Simulation summary

1. added Sb atom in a-La₂O₃, charge state 0, averaged over the lowest-energy site in each cell: PBEsol on r2SCAN geometries (remark: not checked against measurements; a learned potential made the glass; the glass settled further in some cells; this method may prefer other sites) solution energy with respect to elemental bulk Sb 0.66 eV, E_sol (ref. free Sb atom) -2.44 eV
2. V2N (P-31m), Ta on V's site, rich limits set by the pure elements or spontaneous vacancies, ignoring other compounds: RPBE on r2SCAN geometries (remark: not checked against measurements) defect formation energy of dissolved Ta, V-rich chemical potentials, bulk Ta reference 0.43 eV, defect formation energy of dissolved Ta, N-rich chemical potentials, bulk Ta reference -0.85 eV
3. tetragonal TaTiN₂ (I4₁/amd, tetragonal), iron substituting for titanium (Fe_Ti), atomically ordered alloy: RPBE on r2SCAN geometries (remark: not checked against measurements) defect formation energy of dissolved Fe, chemical potentials fixed by bulk Fe and bulk Ti 3.19 eV
4. cubic Ni₃Si (Pm-3m, cubic), iodine interstitial (Iᵢ), ground-state site, I source gas: I2: r2SCAN+rVV10 on rescaled r2SCAN geometries (remark: not checked against measurements; the lowest interstitial has a host atom off its site, which may take a high barrier to reach; the whole cell distorts with the interstitial, so it may depend much on the cell's size; the small cell strains the interstitial, raising its energy) solution energy without ZPE correction 7.79 eV, dissolution energy with r2SCAN zero-point correction 7.81 eV
5. hexagonal WC (P-6m2, hexagonal), beryllium interstitial (Beᵢ): DFT (r2SCAN) (remark: not checked against measurements) Be defect formation energy (reference: elemental bulk Be) 0.67 eV
6. TaB2 (P6/mmm), V on Ta's site: RPBE on r2SCAN geometries (remark: not checked against measurements) defect formation energy of dissolved V, chemical potentials fixed by bulk V and bulk Ta -0.24 eV
7. cubic NiSi₂ (Fm-3m, cubic), beryllium substituting for nickel (Be_Ni), chemical-potential range limited by precipitation of the pure elements or by vacancies forming spontaneously, without other compounds as competing phases: DFT (r2SCAN) (remark: not checked against measurements) defect formation energy of dissolved Be, Ni-rich chemical potentials, bulk Be reference 1.60 eV, defect formation energy of dissolved Be, Si-rich chemical potentials, bulk Be reference 1.26 eV
8. tetragonal Ta₄N₅ (I4/m, tetragonal), gallium substituting for nitrogen (Ga_N), most stable of the symmetry-inequivalent sites, chemical-potential limits from the pure elements or the onset of spontaneous vacancies, other compounds neglected: DFT (r2SCAN) (remark: not checked against measurements) defect formation energy of dissolved Ga, Ta-rich chemical potentials, bulk Ga reference 2.57 eV, defect formation energy of dissolved Ga, N-rich chemical potentials, bulk Ga reference 4.13 eV
9. hexagonal TiB₂ (P6/mmm, hexagonal), calcium substituting for titanium (Ca_Ti), chemical-potential range limited by precipitation of the pure elements or by vacancies forming spontaneously, without other compounds as competing phases: DFT (r2SCAN) (remark: not checked against measurements; may not be converged with the cell's size) defect formation energy of dissolved Ca, Ti-rich chemical potentials, bulk Ca reference 4.08 eV, defect formation energy of dissolved Ca, B-rich chemical potentials, bulk Ca reference 0.72 eV
10. OsAl (Pm-3m), Hf on Os's site, rich limits set by the pure elements or spontaneous vacancies, ignoring other compounds: optB86b-vdW on r2SCAN geometries (remark: not checked against measurements) defect formation energy of dissolved Hf, Os-rich chemical potentials, bulk Hf reference 0.05 eV, defect formation energy of dissolved Hf, Al-rich chemical potentials, bulk Hf reference -0.68 eV
11. MoSi2 (I4/mmm), Bi on Si's site, rich limits set by the pure elements or spontaneous vacancies, ignoring other compounds: RPBE on r2SCAN geometries (remark: not checked against measurements; may not be converged with the cell's size) defect formation energy of dissolved Bi, Mo-rich chemical potentials, bulk Bi reference 3.28 eV, defect formation energy of dissolved Bi, Si-rich chemical potentials, bulk Bi reference 3.97 eV